First-principles data

We ran PBEsol ΔSCF on r2SCAN geometries on the W–vacancy complex (WIn–VIn) in InGaZnO4 [#10] (Ga and Zn ordered in rows, charge 0, on the In site with 6 O at 2.15 to 2.21 Å and the In site with 6 O at 2.17 to 2.23 Å, atom: O with 1 W at 1.83 Å, 1 Ga at 2.07 Å and 1 In at 2.43 Å, 1.8 Å from the defect) (remark: such values missed their lab check) and found that its O 1s XPS chemical shift vs. the equivalent site in the defect-free crystal is 0.76 eV and its O 1s core-level shift with respect to the site-averaged pristine bulk value is 0.63 eV.